DFT results

Au5BiS4 (P-1), (100) surface, 4.0 Å film
functional: PET-MAD-S 1.6 (machine-learned potential)
surface energy σ: 0.36 J/m²

ZnSb2Te (R3m), neutral H interstitial, 28-atom cell, from the pure elements
functional: vdW-DF2
remark: doubtful: it includes the strain energy of another functional's geometry
ΔEf: 1.56 eV

intermetallic Y2MnPt3Al4 (P-4m2, No. 115), neutral Pt vacancy (VPt) (5-fold site), 30-atom cell
functional: r²SCAN
average DOS within approximately ±0.4 eV of the Fermi level: 0.570 states/eV per atom
spin polarization P close to the Fermi level: -3.08 %
net spin magnetisation per cell: 9.916 μ_B
maximum site-projected spin moment: 3.764 μ_B

vanadium cobalt silicide VCo2Si3 (R3m, No. 160), Pt at the Co position (Pt_Co) (next to 7 Si and 1 V), 1 in 8
functional: GGA-PBEsol
average DOS within approximately ±0.4 eV of the Fermi level: 0.355 states/eV per atom

Pd2Au2Zn (Fmmm)
functional: r²SCAN
B0: 160 GPa

intermetallic Nb3Mo3CoAl (R3, No. 146), Pd at the Co position (PdCo), 1 in 4
functional: PET-OMat-S (machine-learned potential)
energy of substitution: -0.30 eV

chalcopyrite copper gallium ditelluride
functional: MACE-MPA-0+D3(BJ) (machine-learned potential)
volume per atom: 27.1 Å³/atom

intermetallic ScZrGa4 (F-43m, No. 216)
functional: r²SCAN+D3(BJ)
average DOS within approximately ±0.4 eV of the Fermi level: 0.378 states/eV per atom

beta-dicobalt diphosphate (110) surface, 10.0 Å film
functional: LDA+U
magnetic moment: 0.55 μB/atom

As1 Li1 S1 Se1 (Pm, No. 6), neutral As-on-Se antisite (AsSe), 48-atom cell
functional: r²SCAN
calculated maximum gap around the Fermi energy: 0.404 eV
calculated energy of the lowest unoccupied state relative to the highest occupied state: 0.000 eV

sodium nickel dioxide (010) surface (P2_1/c, No. 14), 6.0 Å film
functional: GGA-PBEsol
maximum site-projected spin moment: 1.316 μ_B

intermetallic Ir2RhSn4 (P1, No. 1)
functional: r²SCAN
volume per atom: 20.0 Å³/atom

silver sesquioxide (110) surface (Fdd2, No. 43), 8.1 Å film
functional: GGA-PBEsol
work function φ: 5.51 eV

Ca2 Ga4 Ge4 La1 Y1 (C2/m, No. 12)
functional: MACE-MPA-0 (machine-learned potential)
volume per atom: 22.9 Å³/atom

potassium copper hydride KCuH2 (I-42d, No. 122), neutral Cu vacancy (VCu), 32-atom cell, from the pure elements
functional: r²SCAN
ΔEf: 1.24 eV

L12 NbRu3 (Pm-3m), Hf substituting for Nb, 1 in 8
functional: GGA-PBEsol
energy of substitution: -0.16 eV

hafnium iron silicide Hf2FeSi2 (C2/m, No. 12), neutral Hf vacancy (VHf) (10-fold site), 30-atom cell
functional: r²SCAN
mean radial shift ⟨Δr⟩ of the defect's first neighbours (negative if inward): -0.033 angstrom
largest host-atom relaxation distance: 0.135 angstrom

Ca2 Cl2 Te1 (P-3m1, No. 164)
functional: LDA
conduction-band effective mass: 0.50 m0

Bi1 Cu2 K4 Sb1 (Amm2, No. 38), Sn at the Sb position (SnSb), 1 in 4
functional: PET-OMat-S (machine-learned potential)
energy of substitution: 1.19 eV

intermetallic Mg2Sc2Co (110) surface (I4/mmm, No. 139), 8.8 Å film
functional: LDA
remark: doubtful: it includes the strain energy of another functional's geometry
surface energy σ: 1.21 J/m²

intermetallic TaIr4Al5 (P4/mmm, No. 123)
functional: HSE12s
average DOS within approximately ±0.4 eV of the Fermi level: 0.176 states/eV per atom

Pt1 Sb1 Se1 (Pmn2_1, No. 31)
functional: GGA-PBEsol
volume per atom: 22.1 Å³/atom

cadmium tin oxide CdSnO2 (Pmm2, No. 25)
functional: HSE06+D3(BJ)
remark: doubtful: a label or description may not fit the structure that was computed
calculated energy of the lowest unoccupied state relative to the highest occupied state: 1.173 eV

intermetallic NbCrPt6 (P4/mmm, No. 123)
functional: HSE
average DOS within approximately ±0.4 eV of the Fermi level: 0.386 states/eV per atom
spin polarization P close to the Fermi level: 15.78 %
maximum site-projected spin moment: 3.581 μ_B